DFT results

[DFT (r2SCAN)] tetragonal Sc3LiAl2 (space group #123): lowest zone-center optical phonon frequency (negative if imaginary) = 110.4 cm⁻¹
[DFT (PBEsol)] Hf2Zr3Rh (space group R-3m): lowest zone-center optical phonon frequency (negative if imaginary) = 42.90 cm⁻¹, phonon-limited in-plane resistivity ρab at 300 K = 89.50 micro-ohm cm, c-axis electron-phonon resistivity at 300 K = 51.58 micro-ohm cm, electron-phonon mass enhancement parameter λ = 0.759, electronic mean free path ℓ at 300 K = 2.102 nm